| Compound | Space group | Case | Functional | Remark | Result |
|---|---|---|---|---|---|
| the gas-phase reaction TaCl4(StBu) → TaCl4(SH) + Me2C=CH2 | - | - | ωB97M-V//PBE0-D3(BJ) | not checked against measurements | ΔrH(298 K) 68.1 kJ mol⁻¹; ΔrG (298 K, 1 bar) 13 kJ mol⁻¹; ΔrG (500 K, 1 bar) -27 kJ mol⁻¹; ΔrG (700 K, 1 bar) -65 kJ mol⁻¹ |
| C-decorated (11-24)[1-100] symmetric tilt grain boundary in hcp Ru | - | interstitial, 3.1 solute atoms per nm² | PBEsol + Landauer transport | the same calculation in r2SCAN missed its lab check on pure metals' clean boundaries; may not be converged | RA_doped − RA_clean -0.137 fΩ m²; ASR (area-specific resistance) 0.604 fΩ m²; R̄ 51.4 %; conductance per area from the Landauer formula 0.8512 ×10¹⁵ S/m² |
| tetragonal (P42/nmc) Hf0.5Zr0.5O2 with Gd on 6.25% of the cation sites, Ga on 6.25% of the cation sites and compensating vacancies on 3.12% of the O sites | - | stress-free, one quasi-random Hf14Zr14Gd2Ga2O62 cell | r2SCAN+rVV10 | - | mean net Bader charge of Gd 2.23 e; mean net Bader charge of Hf 2.73 e; mean net Bader charge of Zr 2.69 e; mean net Bader charge of Ga 1.99 e; mean net Bader charge of O -1.36 e |
| CH2CC(O)CHCCC* + O* → CHCC(O)CHCCC* + OH* step on the (211) surface of Ir | - | - | harmonic transition-state theory on optB88-vdW//rev-vdW-DF2 | the same calculation in rev-vdW-DF2 missed its lab check on barriers; a much lower path may exist | log10 of the forward rate constant in site⁻¹ s⁻¹ at 200 °C and unit coverages -11.2; log10 of the forward rate constant in site⁻¹ s⁻¹ at 300 °C and unit coverages -7.1; log10 of the forward rate constant in site⁻¹ s⁻¹ at 400 °C and unit coverages -4.2; log10 of the reverse rate coefficient in s⁻¹ per surface site at 300 °C, for unit coverages of the reacting species -6.3 |
| a-Al2O3 (7.2 OH/nm²) | - | reaction [C4H10N]* + MoO2Cl2 → Cl* + [C4H10N]MoO2Cl at a full inhibitor layer of butylamine (bound by BuNH2 + OH* → C4H10N* + H2O; 3.6 per nm²), 1.11 nm² cell, gas at 10 Pa | transition-state theory on r2SCAN+rVV10 | not checked against measurements; from a constrained structure, not a true saddle; one patch of a glass that a learned potential made; the separated products may be too high; the slab has a lower form; with estimated vibrations | base-10 logarithm of the per-site net rate in s⁻¹ at 250 °C, assuming no competing reactions -5.9; base-10 logarithm of the per-site net rate in s⁻¹ at 400 °C, assuming no competing reactions -4.8; base-10 logarithm of the per-site net rate in s⁻¹ at 550 °C, assuming no competing reactions -4.0 |
| electron-impact ion-pair formation from gas-phase ZrO(OH)2 giving Zr(OH)2⁺ and O⁻ | - | - | CCSD(T)//ωB97X-D3(BJ) | not checked against measurements | thermodynamic threshold energy at 0 K 12.36 eV |
| N + Ba system (two neutral atoms in free space) | - | lowest electronic state found, head-on collision, by centre-of-mass energy | scalar-relativistic MP2 | not checked against measurements | closest-approach distance at 1 eV 1.557 angstrom; closest-approach distance at 3 eV 1.479 angstrom; closest-approach distance at 10 eV 1.331 angstrom; closest-approach distance at 30 eV 1.149 angstrom; closest-approach distance at 100 eV 0.917 angstrom; closest-approach distance at 300 eV 0.681 angstrom |
| bare β-Si3N4(0001) | - | etch step HCl(g) → Cl (on 1 Si) + H (on 1 N) (HCl splitting its H-Cl bond, starting over Si and N), 1.50 nm² cell | r2SCAN+rVV10 | not checked against measurements; the surface is metastable, as it has a lower form | energy change on adsorption of the intact reactant (negative if bound) -0.78 eV; ΔE_rxn from isolated reactants to product -3.65 eV |
| O_i defect in amorphous In-Ga-Zn oxide, cation ratio In:Ga:Zn = 1:4:1 | - | at a site where it rests at charge 0 as a peroxide ion, with O bonded to Ga at 1.92 Å, Ga at 1.95 Å, and O bonded to Ga at 2.03 Å, Zn at 2.06 Å | DD-PBE0 | a learned potential made the glass; not checked against measurements, and a related check on crystals missed; a single hole may be bound too weakly; one site in one model | effective Hubbard correlation energy U of the defect -0.60 eV |
| otherwise H-saturated Si(110) surface | - | band of the rock of SiH3 bonded to Ge (2 modes per cell) at the reacting site after the step SiH4(g) → SiH3* + H* (at two bonded surface atoms (bare Ge and bare Ge)), 1.3 nm² cell | r2SCAN+rVV10 | the product may have lower forms | intensity-weighted harmonic frequency ΣI_iω_i/ΣI_i 519 cm^-1; harmonic wavenumber after deuteration (H → D) 386 cm^-1 |
| wurtzite AlN | P63mc | interstitial C, charge 0, spin 1, about Cs symmetry | hybrid DFT (HSE06) | such values missed their lab check; the ground state is unsure; not corrected for spin contamination; values under 150 MHz may be the supercell's | spin-spin contribution to the zero-field splitting D 12023 MHz; absolute value of the rhombic ZFS parameter E (spin-spin part) 67 MHz |
| oxygen vacancy with incorporated nitrogen near the interface between amorphous HfO2 and the amorphous InGa3Zn2O8 beneath it | - | 0.2 Å into the amorphous HfO2 from interface 1 | hybrid DFT (HSE06) | one site in one model; the passivant doesn't stay bonded at the defect; this method missed its lab check | isotropic part of the 14N hyperfine tensor at the atom with the largest spin, charge state +4 22.6 MHz |